Simulation summary

Sc(CH3NC(CH3)NCH2) adsorbed on Al/Sc-terminated Al3Sc(111) precovered with 12.1 N per nm², supercell area of 1.16 nm² by rev-vdW-DF2 (remark: the surface itself rearranges; the layer rearranges into a lower form than its reference; the layer has a lower arrangement that the search missed; may include a further rebuilding of the surface) => d_Sc–N of the adsorbed species 2.20 Å
pristine TiN(100), reaction [C4H9O3P]H* + Hf(NMe2)4 → [C4H9O3P]Hf(NMe2)3* + HNMe2 (Hf(NMe2)4 = tetrakis(dimethylamido)hafnium) at a full inhibitor layer of butylphosphonic acid (bound by BuPO3H2 → PC4H10O3* + ½ H2; 5.6 per nm²), surface cell area 1.78 nm² by rev-vdW-DF2//r2SCAN+rVV10 (remark: not checked against measurements; from a constrained structure, not a true saddle) => energy of the transition state with respect to the separated reactants 6.56 eV
shorted MFM capacitor with a Pca21 HfO2(001) ferroelectric layer and SrVO3(001) electrodes (SrO termination), 8 cation planes thick, cubic perovskite SrVO3 strained to fit the film, abrupt single-domain model, polarization counted from cubic fluorite by spin-polarized r2SCAN+rVV10 on geometries relaxed without spin (remark: the same calculation in HSE06 missed its lab check; the electrode is strained by up to 7.2%; sensitive to spin) => electron Schottky barrier height with polarization pointing away from the interface 2.36 eV, electron barrier Φe at the interface with positive bound polarization charge 2.87 eV, hole injection barrier at the electrode from which the polarization points away 2.67 eV, φBp at the interface where P points from the film into the electrode 2.16 eV
GaN, Al_Ga–V_Ga complex, charge -2, spin 1/2, about C1 symmetry, nucleus: Ga with 4 N at 1.92 to 1.96 Å, 1.92 Å from the atom with the most spin by r2SCAN on HSE06 geometries (remark: the isotropic part lacks core polarization; in a test radical the isotropic part was over 25% off the all-electron value) => isotropic hf interaction constant a of ⁶⁹Ga -103 MHz, dipolar hyperfine coupling T(⁶⁹Ga) (A∥ = A_iso + 2T) 1.10 MHz
amorphous In2O3, H atom (neighbours In at 1.94 Å (which has 5 O), In at 2.03 Å (5 O); nearest O at 2.48 and 2.59 Å) at an O vacancy holding one H (charge +1; as H on metal; the missing O was bonded to 4 In; nearest metals In at 2.0 Å, In at 2.1 Å, In at 2.4 Å, In at 2.4 Å and In at 3.7 Å) by r2SCAN meta-GGA (remark: such values missed their lab check, which had only other elements; a learned potential made the glass) => C_Q(²H) 0.045 MHz, EFG asymmetry parameter η 0.15
gas-phase reaction NbCl5(NH2Me) → NbCl5 + MeNH2 by ωB97M(2)//PBE0-D3(BJ) (remark: not checked against measurements) => ΔH_diss(298 K) of the bond 124.4 kJ/mol
SrAuCd (Pnma), axes b < a < c by r2SCAN meta-GGA => lattice constant a 7.698 Å, b lattice parameter 4.566 Å, cell length c 8.905 Å
the (110) surface of monoclinic (P21/c) ZrO2, with water at a chemical potential of -1.5 eV from a free molecule's energy at 0 K, lowest termination found by r2SCAN+rVV10 (remark: this method missed its lab check) => surface energy 1.53 J/m²
the aqueous cleavage of the Si-O bond of Si(CH3)2(OH)-OSiH3 (a cluster model of a low-k organosilicate) by water (helped by H3PO4), 3 further explicit waters, etchant at 1 mol/L, associative path by ωB97M-V/SMD//B3LYP-D4 (remark: this method missed its lab check) => Gibbs free energy of the reactant complex relative to the separated reactants at 25 °C 21.8 kJ/mol, G_rel of the 1st TS (Si–O formation with 2-fold H transfer, 25 °C, separated reactants as reference) 99.7 kJ/mol, free energy ΔG of the reaction intermediate referenced to infinitely separated reactants (adduct, 25 °C) 92.4 kJ/mol, Gibbs free energy of TS2 (Si–O bond cleavage with H transfer) relative to the separated reactants at 25 °C 92.8 kJ/mol, product-complex free energy at 25 °C, referenced to the free reactants 24.8 kJ/mol
reaction BCl(AsH3)(g) → B(AsH3)(g) + Cl(g) by ωB97M-V//ωB97X-D3(BJ) (remark: not checked against measurements; the neutral has a lower form) => ΔE_diss(0 K) 5.18 eV
amorphous Si3N4 with 4.3 NH2 and 4.3 NH per nm², reaction [C6H4N3]* + HfCl4 → Cl* + [C6H4N3]HfCl3 at a full inhibitor layer of benzotriazole (bound by benzotriazole + NH2* → C6H4N3* + NH3; 3.4 per nm²), less one molecule per cell,, 1.16 nm² cell, gas at 10 Pa by transition-state theory on HSE06-D3(BJ)//r2SCAN+rVV10 (remark: not checked against measurements; an unconfirmed saddle; its edge-sharing tetrahedra may be unusually reactive; one patch of a glass that a learned potential made; the slab has a lower form; with estimated vibrations) => log10 of the site-normalized net reaction rate in s⁻¹ at 150 °C, with competing channels neglected -1.0, log10 of the site-normalized net reaction rate in s⁻¹ at 250 °C, with competing channels neglected 2.9, log10 of the site-normalized net reaction rate in s⁻¹ at 350 °C, with competing channels neglected 3.5
sinoite (Si2N2O), F_O–V_N complex, charge +1, spin 1/2, about C1 symmetry, nucleus: Si with 1 O at 1.61 Å and 2 N at 1.70 to 1.73 Å, with the most spin by r2SCAN on HSE06 geometries (remark: this charge is never the stable one) => spin density integrated over the atom's Voronoi cell 0.246 electrons
an isolated pair of neutral Zn and Ta atoms, lowest electronic state found, spin-unrestricted by scalar-relativistic r2SCAN => expectation value of the S² operator with the atoms 0.8 Å apart 3.77, expectation value of the S² operator with the atoms 0.9 Å apart 8.76, expectation value of the S² operator with the atoms 1 Å apart 8.76, expectation value of the S² operator with the atoms 1.1 Å apart 8.76, expectation value of the S² operator with the atoms 1.2 Å apart 8.76, expectation value of the S² operator with the atoms 1.3 Å apart 8.76
gas-phase ligand exchange Ru(CH3)Cp(CO)2 + AlH3 → RuHCp(CO)2 + AlH2(CH3) by transition-state theory with Eckart tunneling on PW6B95-D3(BJ)//ωB97X-D3(BJ) (remark: not checked against measurements) => log10 of the bimolecular rate constant in cm³/(molecule·s) at 100 °C (high-pressure limit) -23.7, log10 of the bimolecular rate constant in cm³/(molecule·s) at 200 °C (high-pressure limit) -21.6, log10 of the bimolecular rate constant in cm³/(molecule·s) at 300 °C (high-pressure limit) -20.1, log10 of the bimolecular rate constant in cm³/(molecule·s) at 400 °C (high-pressure limit) -19.1
methylated amorphous SiO2 with 2.8 × 10¹⁴ Si-CH3/cm² and 1.4 × 10¹⁴ OH/cm² (SiOCH model), reaction [C2H3O2]* + Ru(dmbd)(CO)3 → [C2H3O2]Ru(dmbd)(CO)2* + CO (Ru(dmbd)(CO)3 = tricarbonyl(2,3-dimethylbutadiene)ruthenium) at a full inhibitor layer of acetic acid (bound by AcOH + OH* → C2H3O2* + H2O; 0.7 per nm²), surface cell area 1.45 nm² by ωB97M-V//r2SCAN+rVV10 (remark: not checked against measurements; from a constrained structure, not a true saddle; one patch of a glass that a learned potential made; the slab may have a lower form) => energy of the transition state with respect to the separated reactants 1.17 eV, reaction barrier from the adsorbed state 1.85 eV
one fluorine atom introduced into the amorphous TiSi structure, averaged over structural models, excluding tunneling by PBEsol + harmonic transition-state theory on rescaled r2SCAN geometries and vibrations (remark: not checked against measurements; a site's energy may be too low, if the glass itself settled; a most stable site has a host atom moved to another place, and a lower one may have been missed; a saddle's energy may be too low, if the glass itself settled; for H in metallic glasses such barriers are mostly above the measured ones; a learned potential made the glass; may be off by several orders of magnitude) => log10 diff. coeff. (m²/s) at 25 °C -37.3, log10 diff. coeff. (m²/s) at 100 °C -31.1, log10 diff. coeff. (m²/s) at 400 °C -20.1
one Co atom on free-standing graphene with a divacancy whose 4 rim atoms are replaced by N by HSE06+rVV10 on r2SCAN+rVV10 geometries (remark: the same calculation in r2SCAN+rVV10 missed its lab check) => maximum binding energy over all sites, relative to the free atom (positive = bound) 7.00 eV, ΔE_min (ref. adatom on pristine sheet) -6.73 eV
amorphous InZnO_x (In/Zn = 1/2), O atom (bonded to 4 In; 3.11 Å from the defect) at interstitial H (charge -1; as a hydroxyl; nearest metals In at 2.6 Å, Zn at 2.7 Å, In at 2.8 Å, Zn at 2.8 Å and Zn at 2.9 Å) by HSE06 on r2SCAN geometries (remark: such values missed their lab check; a learned potential made the glass; metals trap two of the electrons, and in HSE06 such forms are almost never as stable as charge +1; includes a lasting rearrangement of the glass) => ¹⁷O C_Q -2.13 MHz
near-interface oxygen vacancy in a-ZrO2/a-Al2O3, d = 4.2 Å from interface 2 into a-Al2O3, local coordination 3 × Al by HSE06 hybrid DFT (remark: one site in one model) => net spin moment, q = 0 0.00 μB, shortest Al–Al internuclear distance across the vacancy with defect charge q = 0 2.73 Å
gaseous SnH2(C2H4), name: (ethylene)dihydridotin by ωB97M-V//ωB97X-D3(BJ) => Sn 5p AO contribution to the excess-electron MO (fragmented anion) 100 %, rms radius of the added electron's orbital after fragmentation of the anion 2.1 Å
pair of neutral P and Sr atoms in vacuum, lowest electronic state found, relative to the separated-atom limit by scalar-relativistic r2SCAN (remark: not checked against measurements) => potential energy of interaction with the atoms 0.5 Å apart 1145.0 eV, potential energy of interaction with the atoms 0.6 Å apart 645.6 eV, potential energy of interaction with the atoms 0.7 Å apart 397.0 eV, potential energy of interaction with the atoms 0.8 Å apart 261.7 eV, potential energy of interaction with the atoms 0.9 Å apart 177.2 eV, potential energy of interaction with the atoms 1 Å apart 119.2 eV
CH2OH(ads) → CH2(ads) + OH(ads) on PtSi(011) with Si termination, axes b < a < c by RPBE//rev-vdW-DF2 => forward activation barrier from the adsorbed reactant 0.72 eV
cyclo[CCH(O)CHCHCHCH]_ad + O_ad → cyclo[CCCH(O)CHCHCH]_ad + OH_ad on the (211) surface of Rh by RPBE//rev-vdW-DF2 (remark: not checked against measurements) => energy change of the surface reaction, each species adsorbed on its own -0.31 eV
Si dangling bond (backed by one Ge, one O and one Si) with Sb in place of the Si near the interface of HfO2/SiO2 on Si0.75Ge0.25(001) strained to Si, 0.6 Å into Si0.75Ge0.25 from interface 1 (top (001) face of Si0.75Ge0.25, in contact with SiO2) by r2SCAN meta-GGA (remark: one site in one model; shallow levels aren't counted) => stable charge state across the Si0.75Ge0.25 band gap 0.00 e